DFT results

W₄B₃ (space group C2/m, #12), (010) slab, 7.7 Å film by WC → calculated band gap E_g 0.0 eV
ordered In₀.₅Al₀.₅N (space group Pm, #6) by DFT (r2SCAN) → lattice parameter a 7.864 angstrom, cell parameter along the b axis 3.297 angstrom, lattice constant c 7.930 angstrom
RuRh₄Pt₄ (space group I4/mmm, #139), (100) slab, 4.1 Å film by DFT (r2SCAN) → electron work function 4.7 eV
Mg₃Zn₃S₅Se (space group Cm, #8), (010) slab, 17.7 Å film by hybrid DFT (HSE06) → calculated minimum vertical band gap 3.678 eV
NaIn₂BiI₆ (space group R3, #146), neutral In vacancy (site 1 of 2), 30-atom cell by hybrid DFT (HSE06) → average outward breathing displacement of the defect's nearest neighbours -0.063 angstrom, maximum host-atom displacement Δr_max 0.629 angstrom
ordered Mg₁.₅Cd₀.₅Sc₃Ag (space group I4mm, #107) by DFT (r2SCAN) → mass per unit volume 4.264 g/cm3, ⟨d_NN⟩ 3.003 angstrom, lattice parameter a 4.938 angstrom, lattice constant c 21.43 angstrom, average distance from Mg to its 14 nearest neighbors 3.275 angstrom, average distance from Cd to its 14 nearest neighbors 3.274 angstrom
Pd3Ni (space group I4/mmm), (100) surface, 3.8 Å film by hybrid DFT (HSE06) → calculated band gap E_g 0.0 eV
Ti₂AgCu₃ (space group P3m1, #156), (112̄0) slab, 8.1 Å film by DFT (LDA) (remark: doubtful: it includes the strain energy of another functional's geometry) → surface energy σ 1.6 J m⁻²